{"compound": "C4H5ErN2O7S", "space_group": "P21/c", "method": "DFT-HSE06", "remark": "4f levels left out", "calculated band gap Eg [eV]": 4.80}
{"compound": "La2FeN2", "space_group": "I4/mmm", "method": "DFT-HSE06", "calculated band gap Eg [eV]": 0.00}
{"compound": "Sr5Nb5O17", "space_group": "Pnnm", "method": "DFT-HSE06", "calculated band gap Eg [eV]": 0.00}
{"compound": "BiAlAsO6", "space_group": "P-31c", "method": "DFT-HSE06", "calculated band gap Eg [eV]": 0.00}
{"compound": "ScPd7Ga2", "space_group": "I4/mmm", "method": "DFT-r2SCAN", "calculated band gap Eg [eV]": 0.00}
{"compound": "Ce2UTaN6", "space_group": "P21/c", "method": "DFT-HSE06", "calculated band gap Eg [eV]": 0.88}
{"compound": "TlCoF5", "space_group": "C2/c", "method": "DFT-HSE06", "calculated band gap Eg [eV]": 2.02}
{"compound": "Ni8Al2Sn", "space_group": "C2/m", "method": "DFT-r2SCAN", "calculated band gap Eg [eV]": 0.00}